With PBE+D3, we obtain for NaBa4Sb3O12 (Im-3m) an electronic contribution to the dielectric constant of 4.38.